* ordered Mg0.5Zn0.5La (No. 123): HSE06 elastic Debye temperature 223.5 K
* Pd8Te (No. 139), uniaxial strain ε = +2% along [001]: r²SCAN lowest optical phonon at the zone centre (negative if imaginary) 55.18 cm⁻¹
* SrLaAsS (No. 160), +1.8% [11-20]/[0001] shear strain: r²SCAN mean distance to the nearest neighbour 3.020 Å, shortest distance from La to its first shell of neighbours 2.985 Å, longest distance from La to its first shell of neighbours 3.084 Å
* MgLaSn (No. 129): GGA-PBEsol energy of formation -0.61 eV per atom